Simulation summary

Cd5OS4 (I-4m2)
functional: r²SCAN+rVV10
atomic volume: 23 Å3/atom

barium strontium oxide BaSr4O5 (C2/m)
functional: DFT (r2SCAN)
mass per unit volume: 5.24 g/cm3
energy relative to the most stable decomposition products: 17 meV/atom
atomization energy per atom: 5.25 eV atom⁻¹

Cd3PCl3 (P-3m1)
functional: a fit to the RPA's screening (on r²SCAN's bands)
reciprocal screening length: 1.23 Å⁻¹

CaZr(BO3)2 (R-3)
functional: hybrid DFT (HSE06)
E_f: -3.1 eV atom⁻¹

Ag2HgGeTe2Se2 (C2), tellurium-on-silver antisite defect
functional: a hydrogen-like model (on r²SCAN+rVV10's band mass)
remark: a hydrogen-like estimate
depth of the defect donor level below the conduction band edge (DD-RSH-CAM functional): 0.01 eV
depth of the deepest CTL from the closest band edge (DD-RSH-CAM functional): 0.01 eV

Y5Co2Au (I4/mcm)
functional: DFT (r2SCAN)
atomic volume: 24 Å3/atom

WRh5 (Cmmm)
functional: revTPSS
E_f: -0.2 eV atom⁻¹

uranium hafnium carbide UHf4C5 (R-3m), (10-17) face
functional: DFT (r2SCAN)
surface formation energy: 2.2 J/m^2

hafnium titanium carbide HfTiC (C2/m)
functional: DFT (PBEsol)
bulk modulus B: 137 GPa

Bi3SbTe6 (P2_1/m), (20-3) face
functional: r²SCAN+D4
remark: may be polar
surface formation energy: 0.2 J/m^2

Ba24Mn7SbO40 (Imm2)
functional: r²SCAN+U
calculated bandgap energy: 0.9 eV

nickel vanadium telluride NiVTe2 (P-3m1)
functional: DFT (r2SCAN)
mass per unit volume: 7.13 g/cm3
energy relative to the most stable decomposition products: 115 meV/atom
atomization energy per atom: 3.78 eV atom⁻¹
DOS at E_F: 0.50 per eV per atom

BaFeTeO6 (C2)
functional: r²SCANh
atomic volume: 15 Å3/atom

titanium palladium antimonide Ti2Pd9Sb (P4/mmm), (113) face
functional: DFT (r2SCAN)
WF: 4.9 eV

neodymium gallium telluride Nd2GaTe (Cmcm)
functional: DFT (r2SCAN)
mass per unit volume: 6.86 g/cm3
energy relative to the most stable decomposition products: 18 meV/atom
DOS at E_F: 0.52 per eV per atom

titanium tantalum carbide Ti5TaC3 (C2/m)
functional: DFT (r2SCAN)
E_f: -0.7 eV atom⁻¹

Sr16ZnCr7Sb8O48 (I4/m)
functional: r²SCAN+U
atomic volume: 12 Å3/atom

Ag2S3 (Fdd2)
functional: DFT (r2SCAN)
mass per unit volume: 4.39 g/cm3
energy relative to the most stable decomposition products: 85 meV/atom
atomization energy per atom: 2.91 eV atom⁻¹

Hg3Se2S (Imm2)
functional: DFT (PBEsol)
bulk modulus B: 54 GPa

titanium carbide Ti2C (Fd-3m), (100) face
functional: RPBE
adsorption energy of intact N2 (RPBE): -2.72 eV

scandium titanium nitride ScTi5N4 (C2/m)
functional: DFT (r2SCAN)
remark: +1.27 eV on another face
E_ads(H) − E_ads(OH) (r²SCAN): 0.92 eV

zirconium titanium carbide ZrTi5C3 (C2/m), dilute Cu impurity
functional: DFT (r2SCAN)
Cu solution enthalpy: 1.70 eV
enthalpy of dissolution per Cu atom at saturation: 2.08 eV
misfit volume of Cu: 12.5 Å3
enthalpy of solution at saturation relative to that from the pure element: 0.38 eV

calcium aluminum oxide Ca3Al2O6 (I4/mmm)
functional: DD-r²SCANH
calculated bandgap energy: 5.7 eV

lanthanum dysprosium oxide LaDyO3 (Pnma), (110) face
functional: DFT (r2SCAN)
surface formation energy: 1.3 J/m^2

Hf3B3C (Cmcm), (101) face
functional: DFT (r2SCAN)
WF: 3.8 eV

Sc2RuAl3 (P63/mmc), (20-21) surface
functional: DFT (r2SCAN)
surface formation energy: 1.7 J/m^2

Ba3V2O8 (R-3m)
functional: r²SCAN+rVV10
mass per unit volume: 5.25 g/cm3
energy relative to the most stable decomposition products: -151 meV/atom
atomization energy per atom: 6.22 eV atom⁻¹
experimental value: density = 5.14 g/cm³

Ni5ZrO4(BO3)2 (Pnma)
functional: DFT (r2SCAN)
shear modulus μ: 77 GPa
elastic modulus: 202 GPa

Ca3Si2O7 (P2_1/c), substitutional vanadium on the silicon site
functional: the study of a defect (r²SCAN, along one configuration coordinate)
defect emission linewidth (FWHM) at T = 300 K: 0.82 eV
total Huang-Rhys (HR) factor of the defect centre: 17.1

intermetallic ScCu2 (I4/mmm)
functional: DFT (r2SCAN)
minimum swap energy ΔE_swap over pairs of unlike atoms: 1.84 eV

intermetallic MnFe2Sn3 (Cmmm), pair: Fe Mn
functional: a learned potential, in random cells that it relaxed and DFT didn't
chemical ordering energy from an ML potential on its own optimized structures, without DFT reoptimization: 6 meV/atom

Hf6ON2 (P-31m)
functional: DFT (r2SCAN)
net magnetic moment μ: 0.0 Bohr magnetons per atom